Calculations on an O atom (bonded to 1 In and 3 Zn at 1.96 to 2.18 Å) in amorphous InGaZnO4 (cooled at 3 K/ps) (defect-free, quenched sample 2) with DFT (r2SCAN) (remark: such values missed their lab check; a learned potential made the glass) yield a ¹⁷O NMR quadrupolar coupling parameter C_Q of -2.50 MHz and an EFG asymmetry parameter η of 0.85.